At the r2SCAN ΔSCF on r2SCAN+rVV10 geometries level, a Si atom (bonded to 3 H and N; one of 3 alike) of intact adsorbed trisilylamine on pristine (101) facet of anatase TiO2 (adsorption density 0.86 nm⁻²) (remark: not checked against measurements; at best metastable, as a reacted form is lower) shows a Si 2p3/2 BE shift from the gas-phase SiH3(NSi2H6) value for Si with bonds to 3 H and N of -0.32 eV, a ΔEi of the Si 2p3/2 level w.r.t. Si bonded to 3 H and N in gaseous SiH3(NSi2H6) of 0.90 eV and a final-state (screening) contribution to the Si 2p3/2 core-level shift relative to Si bonded to 3 H and N in gaseous SiH3(NSi2H6) of -1.22 eV.
According to HSE06 ΔSCF on r2SCAN+rVV10 geometries, a Si atom (bonded to 4 F) of intact adsorbed SiF4 on fluorinated monoclinic HfO2(-111), with 18.3 F per nm² (coverage 0.76 per nm²) (remark: not checked against measurements; the surface is metastable, as it has a lower form) has a Si 2p3/2 binding energy shift relative to Si bonded to 4 F in gas-phase SiF4 of -0.25 eV.